[harmonic transition-state theory on RPBE//rev-vdW-DF2] cleavage of one H atom from adsorbed SiH3Cl to form SiH2Cl* and H* on the Sc/Si termination of ScSi(010) (axes chosen so that c < a < b) (remark: a lower path, on which other bonds change too, may exist; it probably has a faster way to split; only an estimate, as no saddle converged): log10 of the forward rate constant in s⁻¹ at 200 °C = 7.9, log10 of the forward rate constant in s⁻¹ at 300 °C = 8.8, log10 of the forward rate constant in s⁻¹ at 400 °C = 9.4, log10 k_b (s⁻¹ per site, unit coverages) at 300 °C = 4.3, log10 of the reaction probability per gas-surface collision at 300 °C = -1.7
[harmonic transition-state theory on rev-vdW-DF2] the reaction Ir(MeCp)(cod)* → Ir(cyclo[CCH2CH2CHCHCH2CH2CH])(MeCp)* + H* on Ir(211) precovered with 7.7 O per nm², 1.82 nm² cell, cod: 1,5-cyclooctadiene (remark: this method missed its lab check on clean surfaces' barriers; an adsorbed state may be short-lived; may be too fast, as any rise to the separated fragments isn't counted): log10 of the forward rate constant in s⁻¹ at 200 °C = -9.9, log10 of the forward rate constant in s⁻¹ at 300 °C = -6.6, log10 of the forward rate constant in s⁻¹ at 400 °C = -4.2
[harmonic transition-state theory on optB88-vdW//rev-vdW-DF2] the reaction NH3* → NH2* + H* on Ru(10-15) precovered with 1.2 dmbd per nm², 1.69 nm² cell, dmbd: 2,3-dimethylbutadiene (remark: the same calculation in rev-vdW-DF2 missed its lab check on clean surfaces' barriers): log10 of the forward rate constant in s⁻¹ at 200 °C = 5.3, log10 of the forward rate constant in s⁻¹ at 300 °C = 6.5, log10 of the forward rate constant in s⁻¹ at 400 °C = 7.3, log10 k_b (s⁻¹ per site, unit coverages) at 300 °C = -0.1
[harmonic transition-state theory on r2SCAN+rVV10//rev-vdW-DF2] reaction Rh(EtCp)(CO)2* → Rh(EtCp)(CO)* + CO* on Rh(111) precovered with 7.6 CO per nm², A = 1.57 nm² (remark: the same calculation in rev-vdW-DF2 missed its lab check on clean surfaces' barriers; the slab's lower magnetic state isn't used; may be too fast, as any rise to the separated fragments isn't counted): log10 of the forward rate constant in s⁻¹ at 200 °C = 12.4, log10 of the forward rate constant in s⁻¹ at 300 °C = 12.4, log10 of the forward rate constant in s⁻¹ at 400 °C = 12.5
[harmonic transition-state theory on r2SCAN+rVV10//rev-vdW-DF2] reaction AlH3(N(CH3)3)* → AlH2(N(CH3)3)* + H* on Al/Ni-terminated NiAl(110) precovered with 1.2 iPr-amd per nm², 1.64 nm² cell, iPr-amd: N,N'-diisopropylacetamidinate (remark: the same calculation in rev-vdW-DF2 missed its lab check on clean surfaces' barriers; may be too fast, as any rise to the separated fragments isn't counted): log10 of the forward rate constant in s⁻¹ at 200 °C = 12.0, log10 of the forward rate constant in s⁻¹ at 300 °C = 12.2, log10 of the forward rate constant in s⁻¹ at 400 °C = 12.3, decadic logarithm of the reactive sticking coefficient at 300 °C in the absence of blocking by the layer = 0.0
[harmonic transition-state theory on optB88-vdW//rev-vdW-DF2] the reaction cyclo[CH2CHCHCHCHCHCHCH]* → cyclo[CHCHCHCHCHCHCHCH]* + H* on Al/Cu-terminated η2-CuAl(001) (axes b < c < a) (remark: the same calculation in rev-vdW-DF2 missed its lab check on barriers): log10 of the forward rate constant in s⁻¹ at 200 °C = 4.8, log10 of the forward rate constant in s⁻¹ at 300 °C = 6.4, log10 of the forward rate constant in s⁻¹ at 400 °C = 7.5, log10 k_b (s⁻¹ per site, unit coverages) at 300 °C = 3.2
[harmonic transition-state theory on r2SCAN+rVV10//rev-vdW-DF2] H atom transfer from adsorbed CH2CHCCH to the Al-terminated Ni2Al3(10-11) surface, leaving CH2CHCC* (remark: the same calculation in rev-vdW-DF2 missed its lab check on barriers): log10 of the forward rate constant in s⁻¹ at 200 °C = -2.2, log10 of the forward rate constant in s⁻¹ at 300 °C = 0.5, log10 of the forward rate constant in s⁻¹ at 400 °C = 2.5, log10 k_b (s⁻¹ per site, unit coverages) at 300 °C = 2.6, log10 of the reaction probability per gas-surface collision at 300 °C = 0.0
[harmonic transition-state theory on r2SCAN+rVV10//rev-vdW-DF2] reaction Pt(CH3)2(CO)2* → Pt(CH2)(CH3)(CO)2* + H* on Si-terminated PtSi(011) (axes b < a < c) precovered with 3.8 N(CH3)2 per nm², A = 1.58 nm² (remark: the same calculation in rev-vdW-DF2 missed its lab check on clean surfaces' barriers; may be too fast, as any rise to the separated fragments isn't counted): log10 of the forward rate constant in s⁻¹ at 200 °C = 0.3, log10 of the forward rate constant in s⁻¹ at 300 °C = 2.6, log10 of the forward rate constant in s⁻¹ at 400 °C = 4.2, decadic logarithm of the reactive sticking coefficient at 300 °C in the absence of blocking by the layer = -6.9
[harmonic transition-state theory on r2SCAN+rVV10//rev-vdW-DF2] elementary step *SiBrI3 → *SiI3 + *Br on tetragonal-phase MoSi2(110) with mixed Mo/Si termination (remark: the same calculation in rev-vdW-DF2 missed its lab check on barriers; the barrier may be too low, as DFT didn't follow the whole path): log10 of the forward rate constant in s⁻¹ at 200 °C = 8.3, log10 of the forward rate constant in s⁻¹ at 300 °C = 9.0, log10 of the forward rate constant in s⁻¹ at 400 °C = 9.5, log10 k_b (s⁻¹ per site, unit coverages) at 300 °C = 2.5, log10 of the reaction probability per gas-surface collision at 300 °C = 0.0
[harmonic transition-state theory on r2SCAN+rVV10//rev-vdW-DF2] Si3H8* → SiH3SiHSiH3* + H* over Si-terminated NbSi2(10-12) in the presence of 7.8 CH3O per nm², A = 1.53 nm² (remark: the same calculation in rev-vdW-DF2 missed its lab check on clean surfaces' barriers; the surface itself rearranges; an adsorbed state may be short-lived; it may split as it lands; the barrier may be too low, as DFT didn't follow the whole path): log10 of the forward rate constant in s⁻¹ at 200 °C = -9.5, log10 of the forward rate constant in s⁻¹ at 300 °C = -5.8, log10 of the forward rate constant in s⁻¹ at 400 °C = -3.2
[harmonic transition-state theory on optB88-vdW//rev-vdW-DF2] the reaction SiH3CH3* → SiH2CH3* + H* on Si-terminated NiSi2(111) precovered with 1.7 PF3 per nm², 1.15 nm² cell (remark: the same calculation in rev-vdW-DF2 missed its lab check on clean surfaces' barriers): log10 of the forward rate constant in s⁻¹ at 200 °C = 2.4, log10 of the forward rate constant in s⁻¹ at 300 °C = 4.0, log10 of the forward rate constant in s⁻¹ at 400 °C = 5.1, decadic logarithm of the reactive sticking coefficient at 300 °C in the absence of blocking by the layer = -7.1
[harmonic transition-state theory on RPBE//rev-vdW-DF2] splitting of surface-bound SiH2Cl2 into surface-bound SiHCl2 and H on the Co/Si-terminated (100) face of CoSi already carrying 3.4 CO adsorbates per square nanometer, A = 1.17 nm²: log10 of the forward rate constant in s⁻¹ at 200 °C = 10.3, log10 of the forward rate constant in s⁻¹ at 300 °C = 10.9, log10 of the forward rate constant in s⁻¹ at 400 °C = 11.2, log10 k_b (s⁻¹ per site, unit coverages) at 300 °C = 12.2, decadic logarithm of the reactive sticking coefficient at 300 °C in the absence of blocking by the layer = -0.6
[harmonic transition-state theory on rev-vdW-DF2] reaction MoCp(CO)2(NO)* → Mo(CO)2(NO)* + (Cp)* on Mo(111) (remark: this method missed its lab check on barriers; an adsorbate's ring lies on the surface, and has nearly left its metal; it probably has a faster way to split): log10 of the forward rate constant in s⁻¹ at 200 °C = 6.4, log10 of the forward rate constant in s⁻¹ at 300 °C = 7.7, log10 of the forward rate constant in s⁻¹ at 400 °C = 8.6
[harmonic transition-state theory on r2SCAN+rVV10//rev-vdW-DF2] dissociation of adsorbed CpH into adsorbed Cp and H on Si/Ti-terminated Ti5Si3(0001) (remark: the same calculation in rev-vdW-DF2 missed its lab check on barriers; run without spin, with rev-vdW-DF2's change with spin added; the program warned about an electronic state): log10 of the forward rate constant in s⁻¹ at 200 °C = 7.9, log10 of the forward rate constant in s⁻¹ at 300 °C = 8.8, log10 of the forward rate constant in s⁻¹ at 400 °C = 9.5, log10 k_b (s⁻¹ per site, unit coverages) at 300 °C = -4.3, log10 of the reaction probability per gas-surface collision at 300 °C = 0.0
[harmonic transition-state theory on RPBE//rev-vdW-DF2] reaction NiCp2* → Ni(cyclo[CCHCHCHCH])(Cp)* + H* on Ni/Si-terminated NiSi(111) precovered with 3.9 I per nm², A = 1.54 nm² (remark: may be too fast, as any rise to the separated fragments isn't counted; the reactant is unbound in this method, so this means little): log10 of the forward rate constant in s⁻¹ at 200 °C = 3.9, log10 of the forward rate constant in s⁻¹ at 300 °C = 5.7, log10 of the forward rate constant in s⁻¹ at 400 °C = 6.9
[harmonic transition-state theory on rev-vdW-DF2] the reaction Al(C2H5)Cl* → AlCl* + C2H5* on Al-terminated D023-ZrAl3(110) (remark: this method missed its lab check on barriers): log10 of the forward rate constant in s⁻¹ at 200 °C = 8.2, log10 of the forward rate constant in s⁻¹ at 300 °C = 8.9, log10 of the forward rate constant in s⁻¹ at 400 °C = 9.4, log10 k_b (s⁻¹ per site, unit coverages) at 300 °C = 11.9